DFT results

| Formula | Space group | System | Method | Remark | Result |
|---|---|---|---|---|---|
| RbH<sub>5</sub>P<sub>2</sub>O<sub>8</sub> | C2/c | conduction electrons | r2SCAN with spin–orbit coupling | - | thermopower at 600 K for a doping level of 1e+18 cm⁻³ -498 μV/K; thermopower at 600 K for a doping level of 1e+19 cm⁻³ -302 μV/K; thermopower at 600 K for a doping level of 1e+20 cm⁻³ -127 μV/K |
| MoO<sub>2</sub>F<sub>2</sub> | Pmc2<sub>1</sub> | free holes | r2SCAN with spin–orbit coupling | - | thermopower at 600 K for a doping level of 1e+18 cm⁻³ 697 μV/K; thermopower at 600 K for a doping level of 1e+19 cm⁻³ 498 μV/K; thermopower at 600 K for a doping level of 1e+20 cm⁻³ 300 μV/K; thermopower at 600 K for a doping level of 1e+21 cm⁻³ 105 μV/K |
| Sr<sub>3</sub>Si<sub>2</sub>P<sub>4</sub> | C2/c | conduction electrons | HSE06 with spin–orbit coupling | - | thermopower at 600 K for a doping level of 1e+18 cm⁻³ -535 μV/K; thermopower at 600 K for a doping level of 1e+19 cm⁻³ -340 μV/K; thermopower at 600 K for a doping level of 1e+20 cm⁻³ -171 μV/K; thermopower at 600 K for a doping level of 1e+21 cm⁻³ -64 μV/K |
| InTaO4 | C2/m | holes | r2SCAN with spin–orbit coupling | - | thermopower at 600 K for a doping level of 1e+18 cm⁻³ 785 μV/K; thermopower at 600 K for a doping level of 1e+19 cm⁻³ 587 μV/K; thermopower at 600 K for a doping level of 1e+20 cm⁻³ 389 μV/K; thermopower at 600 K for a doping level of 1e+21 cm⁻³ 198 μV/K |
| AgTiVO<sub>5</sub> | C2/c | conduction electrons | r2SCAN with spin–orbit coupling | - | thermopower at 600 K for a doping level of 1e+18 cm⁻³ -646 μV/K; thermopower at 600 K for a doping level of 1e+19 cm⁻³ -449 μV/K; thermopower at 600 K for a doping level of 1e+20 cm⁻³ -261 μV/K; thermopower at 600 K for a doping level of 1e+21 cm⁻³ -108 μV/K |
| CdGeAsP | Cc | free holes | HSE06 with spin–orbit coupling | - | thermopower at 600 K for a doping level of 1e+18 cm⁻³ 512 μV/K; thermopower at 600 K for a doping level of 1e+19 cm⁻³ 324 μV/K; thermopower at 600 K for a doping level of 1e+20 cm⁻³ 178 μV/K; thermopower at 600 K for a doping level of 1e+21 cm⁻³ 81 μV/K |
| half-Heusler FeZrTe | - | conduction electrons | HSE06 with spin–orbit coupling | - | thermopower at 600 K for a doping level of 1e+18 cm⁻³ -767 μV/K; thermopower at 600 K for a doping level of 1e+19 cm⁻³ -569 μV/K; thermopower at 600 K for a doping level of 1e+20 cm⁻³ -374 μV/K; thermopower at 600 K for a doping level of 1e+21 cm⁻³ -196 μV/K |
| K<sub>2</sub>LiVO<sub>4</sub> | C2/m | free holes | r2SCAN with spin–orbit coupling | The holes are so heavy that they may hop rather than move in bands, which the calculation assumes | thermopower at 600 K for a doping level of 1e+18 cm⁻³ 858 μV/K; thermopower at 600 K for a doping level of 1e+19 cm⁻³ 660 μV/K; thermopower at 600 K for a doping level of 1e+20 cm⁻³ 462 μV/K; thermopower at 600 K for a doping level of 1e+21 cm⁻³ 269 μV/K |